{"compound": "YAgZn17", "space_group": "R3m", "method": "r2SCAN", "reflectance (450 nm) [%]": 72, "reflectance (550 nm) [%]": 69, "reflectance (633 nm) [%]": 67, "reflectance (650 nm) [%]": 68}
{"compound": "HfTa3Mn4", "space_group": "P4/mmm", "method": "r2SCAN", "reflectance (450 nm) [%]": 59, "reflectance (550 nm) [%]": 57, "reflectance (633 nm) [%]": 57, "reflectance (650 nm) [%]": 56}
{"compound": "Hf2CuIn", "space_group": "P4/mmm", "method": "r2SCAN", "reflectance (450 nm) [%]": 43, "reflectance (550 nm) [%]": 49, "reflectance (633 nm) [%]": 55, "reflectance (650 nm) [%]": 57}
{"compound": "SrAg4Au2", "space_group": "Cmmm", "method": "r2SCAN", "reflectance (450 nm) [%]": 63, "reflectance (550 nm) [%]": 72, "reflectance (633 nm) [%]": 71, "reflectance (650 nm) [%]": 70}
{"compound": "AsSe", "space_group": "P-3m1", "method": "r2SCAN+rVV10", "reflectance (450 nm) [%]": 68, "reflectance (550 nm) [%]": 62, "reflectance (633 nm) [%]": 59, "reflectance (650 nm) [%]": 59}
{"compound": "MgHf3N", "space_group": "Cmcm", "method": "r2SCAN", "reflectance (450 nm) [%]": 47, "reflectance (550 nm) [%]": 51, "reflectance (633 nm) [%]": 51, "reflectance (650 nm) [%]": 51}
{"compound": "La4CoPt", "space_group": "C2/c", "method": "r2SCAN", "reflectance (450 nm) [%]": 48, "reflectance (550 nm) [%]": 51, "reflectance (633 nm) [%]": 51, "reflectance (650 nm) [%]": 51}
{"compound": "AuSn2P", "space_group": "R3m", "method": "r2SCAN", "reflectance (450 nm) [%]": 71, "reflectance (550 nm) [%]": 74, "reflectance (633 nm) [%]": 75, "reflectance (650 nm) [%]": 75}
{"compound": "NiPdPtAl", "space_group": "Pmmm", "method": "r2SCAN", "reflectance (450 nm) [%]": 60, "reflectance (550 nm) [%]": 65, "reflectance (633 nm) [%]": 65, "reflectance (650 nm) [%]": 65}
{"compound": "CsCl-type YbCd", "method": "r2SCAN", "reflectance (450 nm) [%]": 48, "reflectance (550 nm) [%]": 47, "reflectance (633 nm) [%]": 52, "reflectance (650 nm) [%]": 54}
{"compound": "Y3InO", "space_group": "P4/nmm", "method": "r2SCAN", "reflectance (450 nm) [%]": 43, "reflectance (550 nm) [%]": 51, "reflectance (633 nm) [%]": 54, "reflectance (650 nm) [%]": 55}
{"compound": "Sc4BCl6", "space_group": "Pbam", "method": "r2SCAN", "reflectance (450 nm) [%]": 12, "reflectance (550 nm) [%]": 21, "reflectance (633 nm) [%]": 29, "reflectance (650 nm) [%]": 28}
{"compound": "Sc5Se8", "space_group": "C2/m", "method": "r2SCAN+rVV10", "reflectance (450 nm) [%]": 35, "reflectance (550 nm) [%]": 27, "reflectance (633 nm) [%]": 24, "reflectance (650 nm) [%]": 23}
{"compound": "La6PdGa2", "space_group": "P-62m", "method": "r2SCAN", "reflectance (450 nm) [%]": 56, "reflectance (550 nm) [%]": 61, "reflectance (633 nm) [%]": 62, "reflectance (650 nm) [%]": 63}
{"compound": "Ba3ZrIr2O9", "space_group": "P6_3/mmc", "method": "r2SCAN", "reflectance (450 nm) [%]": 14, "reflectance (550 nm) [%]": 28, "reflectance (633 nm) [%]": 23, "reflectance (650 nm) [%]": 22}
{"compound": "Nb2MoIr", "space_group": "P4/mmm", "method": "r2SCAN", "reflectance (450 nm) [%]": 56, "reflectance (550 nm) [%]": 64, "reflectance (633 nm) [%]": 68, "reflectance (650 nm) [%]": 69}
{"compound": "YMn2P2", "space_group": "I4/mmm", "method": "r2SCAN", "reflectance (450 nm) [%]": 46, "reflectance (550 nm) [%]": 47, "reflectance (633 nm) [%]": 48, "reflectance (650 nm) [%]": 49}
{"compound": "Sc2Mg3Al3", "space_group": "P-6m2", "method": "r2SCAN", "reflectance (450 nm) [%]": 55, "reflectance (550 nm) [%]": 60, "reflectance (633 nm) [%]": 62, "reflectance (650 nm) [%]": 63}
{"compound": "BaSrPd2", "space_group": "Amm2", "method": "r2SCAN", "reflectance (450 nm) [%]": 42, "reflectance (550 nm) [%]": 42, "reflectance (633 nm) [%]": 40, "reflectance (650 nm) [%]": 42}
{"compound": "ScCu4P2", "space_group": "R-3m", "method": "r2SCAN", "reflectance (450 nm) [%]": 47, "reflectance (550 nm) [%]": 48, "reflectance (633 nm) [%]": 52, "reflectance (650 nm) [%]": 52}
{"compound": "ZrTi3N", "space_group": "Pm-3m", "method": "r2SCAN", "reflectance (450 nm) [%]": 59, "reflectance (550 nm) [%]": 53, "reflectance (633 nm) [%]": 54, "reflectance (650 nm) [%]": 55}
{"compound": "Sc3Zr3PdTe2", "space_group": "P-62m", "method": "r2SCAN", "reflectance (450 nm) [%]": 46, "reflectance (550 nm) [%]": 48, "reflectance (633 nm) [%]": 52, "reflectance (650 nm) [%]": 52}
{"compound": "Sc11Ni4Al9", "space_group": "Cmmm", "method": "r2SCAN", "reflectance (450 nm) [%]": 53, "reflectance (550 nm) [%]": 53, "reflectance (633 nm) [%]": 55, "reflectance (650 nm) [%]": 56}
{"compound": "SrCa2Ag4", "space_group": "Immm", "method": "r2SCAN", "reflectance (450 nm) [%]": 66, "reflectance (550 nm) [%]": 70, "reflectance (633 nm) [%]": 68, "reflectance (650 nm) [%]": 68}
{"compound": "Sr2Au3P", "space_group": "Pmm2", "method": "r2SCAN", "reflectance (450 nm) [%]": 40, "reflectance (550 nm) [%]": 34, "reflectance (633 nm) [%]": 37, "reflectance (650 nm) [%]": 38}
{"compound": "Sc2PtIn8", "space_group": "P4/mmm", "method": "r2SCAN", "reflectance (450 nm) [%]": 61, "reflectance (550 nm) [%]": 63, "reflectance (633 nm) [%]": 65, "reflectance (650 nm) [%]": 65}
{"compound": "BaRh6Ge4", "space_group": "P-6m2", "method": "r2SCAN", "reflectance (450 nm) [%]": 49, "reflectance (550 nm) [%]": 54, "reflectance (633 nm) [%]": 58, "reflectance (650 nm) [%]": 58}
{"compound": "Cs3PtP2", "space_group": "C2/c", "method": "r2SCAN+rVV10", "reflectance (450 nm) [%]": 23, "reflectance (550 nm) [%]": 30, "reflectance (633 nm) [%]": 28, "reflectance (650 nm) [%]": 27}
{"compound": "ScMnRu2C", "space_group": "P4/mmm", "method": "r2SCAN", "reflectance (450 nm) [%]": 48, "reflectance (550 nm) [%]": 52, "reflectance (633 nm) [%]": 50, "reflectance (650 nm) [%]": 50}
{"compound": "ScTa2Fe3", "space_group": "P4/mmm", "method": "r2SCAN", "reflectance (450 nm) [%]": 53, "reflectance (550 nm) [%]": 52, "reflectance (633 nm) [%]": 52, "reflectance (650 nm) [%]": 52}
{"compound": "Ca4PtCu3", "space_group": "Pmm2", "method": "r2SCAN", "reflectance (450 nm) [%]": 49, "reflectance (550 nm) [%]": 58, "reflectance (633 nm) [%]": 57, "reflectance (650 nm) [%]": 56}
{"compound": "NiPd3Ga2", "space_group": "Ibam", "method": "r2SCAN", "reflectance (450 nm) [%]": 47, "reflectance (550 nm) [%]": 52, "reflectance (633 nm) [%]": 55, "reflectance (650 nm) [%]": 56}